DFT results

We ran DFT-r2SCAN on Al8Th3La (Cmcm, No. 63) and found that its cell volume per atom is 23.0 Å³/atom. We ran DFT-r2SCAN on MgHf(BO3)2 (R-3) and found that its cell volume per atom is 9.8 Å³/atom. We ran DFT-r2SCAN on Y3Os4Ga8 (Pm-3m) and found that its cell volume per atom is 18.1 Å³/atom. When Bi2Al2Ti8KN3 (P4/mmm, No. 123) is calculated with DFT-r2SCAN, the cell volume per atom is 17.9 Å³/atom.